DFT results

| formula | symmetry | case | theory | distance between Sn and its nearest neighbor S in the 0 charge state [Å] | tin displacement from the lattice site in the 0 charge state [Å] |
|---|---|---|---|---|---|
| ordered GeSe0.75S0.25 | P-1 | Sn_Ge, ordered alloy, Wyckoff position 2i with 1 S and 2 Se neighbors at an average distance of 2.53 Å | DD-RSH-CAM | 2.64 | 0.18 |